bixbyite Y₂O₃, interstitial H, charge +1, atom: Y with 6 O at 2.17 to 2.68 Å, 3.7 Å from the defect | HSE06 ΔSCF on r²SCAN geometries (remark: such values missed their lab check, which had only other elements) | core-level Y 3d binding-energy shift (relative to the same site in the perfect crystal): 0.57 eV | core-level Y 3d binding-energy shift (relative to the mean over Y's sites in the perfect crystal): 0.54 eV